DFT results

Ba2CuF6 (Cmce, No. 64), at 300 K by r²SCAN -> ω at 50% κph accumulation (100 nm grains) 57 cm⁻¹, ω at 90% κph accumulation (100 nm grains) 265 cm⁻¹
ordered CrTeBr0.5Cl0.5 (Pmm2, No. 25), at 600 K by r2SCAN+rVV10 -> ω at 50% κph accumulation (100 nm grains) 58 cm⁻¹, ω at 90% κph accumulation (100 nm grains) 108 cm⁻¹
Sr2ZrSnO6 (P21/c), at 600 K by r²SCAN -> ω at 50% κph accumulation (100 nm grains) 73 cm⁻¹, ω at 90% κph accumulation (100 nm grains) 342 cm⁻¹
Ca3PtO6 (R-3), at 600 K by r²SCAN -> ω at 50% κph accumulation (100 nm grains) 62 cm⁻¹, ω at 90% κph accumulation (100 nm grains) 182 cm⁻¹
CaMn2PN (Cmcm, No. 63), at 600 K by r²SCAN -> ω at 50% κph accumulation (100 nm grains) 101 cm⁻¹, ω at 90% κph accumulation (100 nm grains) 211 cm⁻¹
MgSc2SnO6 (R3, No. 146), at 600 K by r²SCAN -> ω at 50% κph accumulation (100 nm grains) 92 cm⁻¹, ω at 90% κph accumulation (100 nm grains) 260 cm⁻¹
La2EuS4 (I-42d, No. 122), at 300 K by r²SCAN -> ω at 50% κph accumulation (100 nm grains) 47 cm⁻¹, ω at 90% κph accumulation (100 nm grains) 108 cm⁻¹
ScIn(AsO4)2 (I-4m2), at 600 K by r²SCAN -> ω at 50% κph accumulation (100 nm grains) 88 cm⁻¹, ω at 90% κph accumulation (100 nm grains) 266 cm⁻¹
Ba3Pt2ZrO9 (P63/mmc, No. 194), at 600 K by r²SCAN -> ω at 50% κph accumulation (100 nm grains) 69 cm⁻¹, ω at 90% κph accumulation (100 nm grains) 311 cm⁻¹
SrCa2Te3 (Immm, No. 71), at 600 K by r2SCAN+rVV10 -> ω at 50% κph accumulation (100 nm grains) 60 cm⁻¹, ω at 90% κph accumulation (100 nm grains) 99 cm⁻¹
VO2F (Pnma, No. 62), at 600 K by r2SCAN+rVV10 -> ω at 50% κph accumulation (100 nm grains) 106 cm⁻¹, ω at 90% κph accumulation (100 nm grains) 671 cm⁻¹
Th3Bi4 (I-43d, No. 220), at 600 K by r2SCAN+rVV10 -> ω at 50% κph accumulation (100 nm grains) 46 cm⁻¹, ω at 90% κph accumulation (100 nm grains) 94 cm⁻¹